Calculated properties

ωB97X-D3(BJ) run on gas-phase protolysis TaH3Cp2 + HI → TaH2Cp2I + H2 finished: entropy change from separated reactants to the transition state on the singlet potential energy surface at 298 K and 1 bar = -127.3 J/(mol K), zero-point energy correction to the activation enthalpy from separated reactants (singlet pathway) = 5.5 kJ/mol
r²SCAN run on α-quartz germanium dioxide, Fe_{i} diffusion, path: the lowest for long-range travel along one line, charge +2 (remark: a rival form or path lies close; the supercell may bias an open shell's anisotropy; not checked against measurements) finished: slope of migration energy vs. tensile biaxial strain in the (001) plane = -40 meV/%, minimum strain derivative of the migration barrier over orientations, uniaxial stress along [100] (tensile strain positive) = -34 meV/%, largest (most positive) strain coefficient of the migration energy among orientations, under uniaxial tension along [100] = 22 meV/%
PBE0-D3(BJ)//ωB97X-D3(BJ) run on the gas-phase oxidative addition IrCp + H2O → IrHCp(OH) (remark: the same calculation in ωB97M-V missed its lab check on activation energies; strong spin-orbit coupling is left out) finished: ΔH‡ (298 K, singlet path, vs. separated reactants) = -61.4 kJ/mol
rev-vdW-DF2 run on BH3* dissociation to BH2* + H* on O/Mo(110) with 10.7 O atoms/nm², A = 1.12 nm² (remark: this method missed its lab check on clean surfaces' barriers; the layer has a lower arrangement that the search missed; the layer rearranges into a higher form than its reference, and a lower one may exist; any barrier to entering the layer is left out) finished: transition-state energy referenced to the vapor-phase reactant = -2.07 eV
PBEsol on HSE06 geometries run on monoclinic HfO2 [P21/c], S on O's site next to Y on Hf's site, charge 0, spin 1/2, on the O site with 3 Hf at a mean 2.08 Å, about C1 symmetry, nucleus: Hf with 7 O at 2.06 to 2.27 Å and 1 S at 2.76 Å, 2.76 Å from the atom with the most spin (remark: this charge is never the stable one; the isotropic part lacks core polarization) finished: ¹⁷⁷Hf isotropic hyperfine parameter a_iso = -8.56 MHz, axial part (A∥ − A_iso)/2 of the ¹⁷⁷Hf hyperfine tensor = 0.22 MHz
r2SCAN+rVV10 run on vitreous TiO2, reaction Ti-O + HCl → Ti-Cl + H-O of one molecule with one Ti-O bond, in the product formed at one 1.92 Å bond chosen for its low-lying saddle point, between the attacked Ti (bonded to 5 O) and the leaving O (bonded to 3 Ti, at 101° and 131° to the bond) (remark: a learned potential made the glass; other bonds change too; the attacked bond doesn't fully break) finished: Ti–O distance for the scissile bond (attacked to departing atom) = 2.15 Å, d(Ti–Cl) between the attacked atom and the Cl from the molecule = 2.61 Å, Cl–H distance (Cl from the molecule, H the transferred atom) = 2.08 Å, distance d(O–H) between the leaving and transferred atoms = 0.99 Å
r2SCAN+rVV10 run on 3-atom Ir nanocluster on the Si(100)-(2×1) surface whose dimer atoms are each terminated by one H, lowest-energy motif found, surface reactions not excluded (remark: this method missed its lab check; an atom lies within the surface; may include a change of the surface itself; it reacts with the surface, and a lower structure may well be missing) finished: island binding energy per atom with respect to well-separated adatoms (> 0 if bound) = 0.77 eV
r²SCAN run on amorphous In-Ga oxide (In:Ga = 3:1), O atom (bonded to 2 In and 1 Ga; 3.01 Å from the defect) at an O vacancy with one H 2.6 Å away (charge -1; as H on metal; the missing O was bonded to 3 In; the metals nearest to the vacant site are In at 1.6 Å, In at 2.2 Å, In at 2.5 Å, In at 2.8 Å and Ga at 3.0 Å) (remark: such values missed their lab check; a learned potential made the glass; it may ionize in a larger cell; metals trap two of the electrons, and in HSE06 such forms are almost never as stable as charge +1) finished: C_Q(¹⁷O) = 4.58 MHz, asymmetry parameter η of the electric field gradient tensor = 0.42
r²SCAN run on wurtzite gallium nitride, pair made of iron at the gallium position and lithium at the gallium position, charge -2, Cs symmetry, local vibrational mode: the 8th highest of 9, in a phonon gap (remark: its lab check passed, but had no case like this) finished: ν_harm = 420 cm⁻¹, harmonic frequency with ⁶Li replacing ⁷Li at the defect's Li site = 429 cm⁻¹, harmonic frequency ω with nitrogen-15 substituted for one nitrogen-14 atom at a distance of 2.05 Å from the defect's lithium = 417 cm⁻¹
optB88-vdW//rev-vdW-DF2 run on WO2Cl2/CH3-covered tetragonal WSi2(112) (Si-terminated, 4.8 CH3/nm²), A = 1.24 nm² (remark: the same calculation in rev-vdW-DF2 missed its lab check on clean surfaces; the surface itself rearranges; the layer rearranges into a higher form than its reference, and a lower one may exist; it may split as it lands) finished: adsorption energy difference from the bare surface (positive if weaker) = 1.71 eV
HSE06 + one-dimensional multiphonon theory run on rock-salt magnesium oxide, hafnium at the magnesium position, net spin moment: 0 μB for charge +2, 1 μB for charge +1 (remark: from an extrapolated curve; other routes probably dominate; such values missed their lab check badly, and real capture can be far faster) finished: σn(T = 300 K) for direct multiphonon capture of an electron at a defect of charge +2 = 6.7e-17 cm², σn(T = 150 K) for direct multiphonon capture of an electron at a defect of charge +2 = 1.4e-16 cm², σn(T = 450 K) for direct multiphonon capture of an electron at a defect of charge +2 = 4.3e-17 cm², electron capture coefficient Cn at 300 K by direct multiphonon capture, initial charge state +2 = 1.3e-09 cm³/s, Ea of the electron capture cross section around 300 K, defect initially in charge state +2 = -0.03 eV
HSE06 run on sinoite (disilicon dinitride oxide), scandium at the silicon position, ground-state configuration in each charge state (remark: the supercell may bias an open shell's anisotropy; not checked against measurements) finished: change in formation energy per unit tensile biaxial strain in the (001) plane for charge state +1 with the Fermi level at the valence band maximum = -156 meV/%, dE_f/dε (uniaxial stress ∥ [100], tensile ε > 0, q = +1, EF = E_VBM) = -107 meV/%